DFT results

| formula | symmetry | case | experiment | theory | remark | surface energy [J m⁻²] |
|---|---|---|---|---|---|---|
| Pb<sub>3</sub>S<sub>2</sub>Se (11-20) | P-3m1, #164 | 4.3 Å thick | - | PBE | - | 0.17 |
| TiGeSb | P4/nmm | (100) surface, 7.4 Å film | - | SevenNet-0 (machine-learned potential) | - | 0.98 |
| AlGaInSb<sub>3</sub> (010) | Cm, #8 | 6.6 Å thick | - | MACE-MPA-0 (machine-learned potential) | - | 0.40 |
| Cd<sub>2</sub>IP<sub>3</sub> (001) | C2/c, #15 | 3.7 Å thick | - | PBE+D3(BJ) | doubtful: it includes the strain energy of another functional's geometry | 0.59 |
| roquesite (copper indium disulfide) | - | (110) surface plane, 3.9 Å thick | - | PBEsol | - | 0.43 |
| IrNiSi<sub>2</sub> (100) | Pmn2<sub>1</sub>, #31 | 6.9 Å thick | - | vdW-DF-cx | doubtful: it includes the strain energy of another functional's geometry | 2.44 |
| N<sub>2</sub>ScY (100) | P4/nmm, #129 | 5.0 Å thick | - | PBE | - | 2.52 |
| wurtzite boron nitride (10-10) | - | 4.4 Å thick | - | PBEsol | doubtful: it includes the strain energy of another functional's geometry | 0.59 |
| η-AuSn<sub>4</sub> (001) | Ccce, #68 | 9.7 Å thick | - | MACE-MPA-0 (machine-learned potential) | - | 0.39 |
| SnGeO4 | Pmn21 | (100) surface, 7.7 Å film | - | PBEsol | - | 1.89 |
| wurtzite cadmium(II) selenide (10-10) | - | 7.6 Å thick | - | r2SCAN | - | 0.32 |
| AuPd<sub>2</sub>Sn<sub>2</sub> (11-20) | P3m1, #156 | 6.7 Å thick | - | PET-MAD-S 1.6 (machine-learned potential) | - | 0.90 |
| Al<sub>2</sub>AsGa<sub>3</sub>P<sub>4</sub> (11-20) | R3m, #160 | 7.9 Å thick | - | r2SCAN+D3(BJ)-ATM | doubtful: it includes the strain energy of another functional's geometry | 1.01 |
| CHf<sub>4</sub>N<sub>3</sub> (010) | C2/m, #12 | 8.1 Å thick | - | r2SCAN | doubtful: it includes the strain energy of another functional's geometry | 3.20 |
| PbSiSn<sub>2</sub> (010) | P2<sub>1</sub>/m, #11 | 8.9 Å thick | - | r2SCAN | - | 0.69 |
| yttrium orthochromite (YCrO<sub>3</sub>) | Pnma, #62 | (100) surface plane, 8.4 Å thick | - | r2SCAN | not the ground state; doubtful: it includes the strain energy of another functional's geometry | 1.74 |
| L12 Pt<sub>3</sub>Sc (111) | Pm-3m, #221 | 4.6 Å thick | - | CHGNet 0.3.0 (machine-learned potential) | - | 0.99 |
| NbRu<sub>2</sub>Ti (110) | P4/mmm, #123 | 8.6 Å thick | - | PBE | - | 2.25 |
| CoRu (10-10) | P-3m1, #164 | 6.9 Å thick | - | SevenNet-l3i5 (machine-learned potential) | - | 3.33 |
| α-Bi2Pd | C2/m | (001) surface, 16.8 Å film | - | PBE | - | 0.41 |
| zinc-blende GaAs | F-43m | (110) surface, 12.2 Å film | surface energy 0.76 J/m² (single crystal, (110) face, double cantilever beam) | PBE | - | 0.57 |
| NiPdZn<sub>2</sub> (110) | Pmmm, #47 | 6.5 Å thick | - | PBE | - | 1.26 |
| SrCaPt2Cd | Imm2 | (010) surface, 8.8 Å film | - | SevenNet-0 (machine-learned potential) | - | 0.73 |
| CsCl-type CoFe (110) | - | 4.0 Å thick | - | LDA | doubtful: it includes the strain energy of another functional's geometry | 2.99 |